Simulation summary

At the r2SCAN+rVV10//rev-vdW-DF2 level, the reaction Ir(C2H4)2(Cp)* → Ir(C2H4)2* + (Cp)* on Ir(111) precovered with 7.4 O per nm² (cell cross-section 1.61 nm^2) (remark: the same calculation in rev-vdW-DF2 missed its lab check on clean surfaces' barriers; the barrier may be far too high, as the path may not begin at the reactant's lowest pose; any barrier to entering the layer is left out; DFT didn't follow the whole path) shows a transition-state energy relative to the gas-phase reactant of -0.03 eV.

According to optB88-vdW//rev-vdW-DF2, the reaction NH3* → NH2* + H* on Mo(321) precovered with 6.3 I per nm² (1.11 nm² cell) (remark: the same calculation in rev-vdW-DF2 missed its lab check on clean surfaces' barriers; the barrier may be too high, as the path starts above the reactants' lowest state; the layer rearranges into a higher form than its reference, and a lower one may exist; any barrier to entering the layer is left out) has a transition-state energy relative to the gas-phase reactant of 0.17 eV.

At the r2SCAN+rVV10//rev-vdW-DF2 level, Ru(CO)$_{5}$* → Ru(CO)$_{4}$* + CO* on NH/Ru(0001) (NH precoverage = 7.5 nm⁻²) (cell cross-section 1.59 nm^2) (remark: the same calculation in rev-vdW-DF2 missed its lab check on clean surfaces' barriers; the layer has a lower arrangement that the search missed; any barrier to entering the layer is left out) shows a transition-state energy relative to the gas-phase reactant of -4.90 eV.

According to rev-vdW-DF2, the formation of CH$_{2}$OH* and H* from CH$_{3}$OH* on the Rh(211) slab with EtCp preadsorbed at a surface density of 1.7 nm⁻² (cell cross-section 1.78 nm^2) (remark: this method missed its lab check on clean surfaces' barriers; any barrier to entering the layer is left out) has a transition-state energy relative to the gas-phase reactant of -0.22 eV.

According to r2SCAN+rVV10//rev-vdW-DF2, the reaction Cu(P(CH3)3)(Cp)* → Cu(cyclo[CCHCHCHCH])(P(CH3)3)* + H* on Al-terminated θ-CuAl2(001) precovered with 3.3 (Cp) per nm² (cell cross-section 1.83 nm^2) (remark: the same calculation in rev-vdW-DF2 missed its lab check on clean surfaces' barriers; the surface itself rearranges; the layer rearranges into a higher form than its reference, and a lower one may exist; the search may have missed a lower arrangement of the layer; any barrier to entering the layer is left out) has a transition-state energy relative to the gas-phase reactant of 0.28 eV.

At the RPBE//rev-vdW-DF2 level, the Rh(CH$_{2}$CHCH$_{2}$)(CO)$_{2}$* → Rh(CH$_{2}$CHCH)(CO)$_{2}$* + H* step on RhSi(011) with Si termination, MnP prototype, axes b < a < c, and 7.6 I per nm² preadsorbed (cell cross-section 1.58 nm^2) (remark: the layer rearranges into a higher form than its reference, and a lower one may exist; only an estimate, as no saddle converged) shows a transition-state energy relative to the gas-phase reactant of 5.13 eV.